Calculations on PbPtO3 [Cmcm] with LDA (remark: doubtful: it includes the strain energy of another functional's geometry) yield a formation energy per atom of -1.06 eV atom⁻¹.
Calculations on LiZrPdTl intermetallic [#215] with mBEEF yield a formation energy per atom of -0.48 eV atom⁻¹.
Calculations on SrNi3O4 [P4/mmm] with HSE (remark: doubtful: it includes the strain energy of another functional's geometry) yield a formation energy per atom of -1.59 eV atom⁻¹.
Calculations on K$_{2}$O$_{8}$IBr [#119] with MACE-MPA-0+D3(BJ) (machine-learned potential) yield a formation energy per atom of -0.82 eV atom⁻¹.
With MACE-MPA-0 (machine-learned potential), we obtain for Ru$_{5}$RhPt$_{2}$ intermetallic [#156] a formation energy per atom of 0.01 eV atom⁻¹.
Calculations on molybdenum platinum boride (Mo$_{3}$PtB$_{4}$) [#47] with RPA@r2SCAN yield a formation energy per atom of -0.35 eV atom⁻¹.
Calculations on TiNbNi2Cu [Ama2] with MACE-MPA-0 (machine-learned potential) yield a formation energy per atom of -0.19 eV atom⁻¹.
With LDA, we obtain for CSe$_{2}$ (carbon diselenide) [#64] a formation energy per atom of 0.87 eV atom⁻¹.
Calculations on Sn$_{2}$Hf$_{3}$Se$_{7}$Te$_{3}$ [#156] with r2SCAN+D3(BJ) yield a formation energy per atom of -0.95 eV atom⁻¹.
With PET-OMat-S (machine-learned potential), we obtain for nickel cobalt gold selenide (Ni$_{2}$CoAuSe$_{8}$) [#12] a formation energy per atom of -0.19 eV atom⁻¹.
Calculations on magnesium lead tin sulfide (MgPb$_{2}$Sn$_{2}$S$_{5}$) [#160] with GGA-PBEsol yield a formation energy per atom of -0.66 eV atom⁻¹.
With HSE, we obtain for Sc4PtCo2Ga [R-3m] a formation energy per atom of -0.86 eV atom⁻¹.
With MACE-MPA-0 (machine-learned potential), we obtain for Pb$_{2}$BiScBa$_{2}$O$_{9}$ [#65] a formation energy per atom of -1.95 eV atom⁻¹.
Calculations on MnFe intermetallic [#187] (P$\bar{6}$m2 chemical order, 56% hetero-pairs) with MACE-MPA-0 (machine-learned potential) yield a formation energy per atom of 0.12 eV atom⁻¹.
With PET-OMat-S (machine-learned potential), we obtain for Al$_{5}$N$_{2}$P$_{2}$As [#119] a formation energy per atom of -0.64 eV atom⁻¹.
With GGA-PBEsol, we obtain for Ta$_{3}$TiW$_{2}$Pt$_{2}$ intermetallic [#107] a formation energy per atom of -0.38 eV atom⁻¹.
Calculations on Ba2MgCdAs4 [I-4m2] with mBEEF yield a formation energy per atom of -0.85 eV atom⁻¹.
With HSE, we obtain for cadmium magnesium telluride (Cd$_{5}$Mg$_{2}$Te$_{7}$) [#160] a formation energy per atom of -0.71 eV atom⁻¹.
Calculations on Sn$_{2}$HgMgCu$_{4}$Se$_{4}$Te$_{4}$ [#38] with PET-OMat-S (machine-learned potential) yield a formation energy per atom of -0.31 eV atom⁻¹.
Calculations on kotulskite (palladium monotelluride) with GGA-PBEsol yield a formation energy per atom of -0.38 eV atom⁻¹. Experiment gives it a formation enthalpy of -9 kcal/mol (298 K).
Calculations on YScO$_{3}$ (yttrium scandate) [#31] with LDA (remark: doubtful: it includes the strain energy of another functional's geometry) yield a formation energy per atom of -3.81 eV atom⁻¹.
With HSE, we obtain for cesium silver gold bromide (Cs$_{8}$AgAuBr$_{6}$) [#71] a formation energy per atom of -1.49 eV atom⁻¹.
Calculations on ScAsSb [P4/nmm] with SevenNet-0 (machine-learned potential) yield a formation energy per atom of -0.60 eV atom⁻¹.
With r²SCAN, we obtain for MoFe$_{4}$Au intermetallic [#216] (remark: doubtful) a formation energy per atom of 0.13 eV atom⁻¹.
With SevenNet-0 (machine-learned potential), we obtain for scandium titanium niobium silicide (ScTiNb$_{2}$Si$_{2}$) [#46] (remark: doubtful: it relaxed to a cell whose proportions differ from the given one's by over 8%) a formation energy per atom of -0.62 eV atom⁻¹.
Calculations on TiNb5C3 [R3] with RPA@r2SCAN yield a formation energy per atom of -0.60 eV atom⁻¹.
Calculations on CaAsO$_{3}$ [#148] with PBEsol+D3(BJ) (remark: doubtful: it includes the strain energy of another functional's geometry) yield a formation energy per atom of -2.04 eV atom⁻¹.
Calculations on Sr$_{2}$Co$_{2}$In intermetallic [#71] (magnetic ordering: ferromagnetic) with r2SCAN+rVV10 yield a formation energy per atom of 0.10 eV atom⁻¹.
Calculations on BaAu3Si [P4/nmm] with LDA (remark: doubtful: it includes the strain energy of another functional's geometry) yield a formation energy per atom of -0.56 eV atom⁻¹.
With r²SCAN, we obtain for ordered Zr$_{0.75}$Ti$_{0.25}$Pd$_{3}$ [#164] a formation energy per atom of -0.80 eV atom⁻¹.
Calculations on calcium scandium silver germanide (Ca$_{2}$ScAg$_{4}$Ge$_{3}$) [#115] with r²SCAN yield a formation energy per atom of -0.35 eV atom⁻¹.
Calculations on calcium rhodium aluminum oxide (Ca$_{2}$RhAlO$_{6}$) [#12] with GGA-PBEsol (remark: doubtful) yield a formation energy per atom of -2.32 eV atom⁻¹.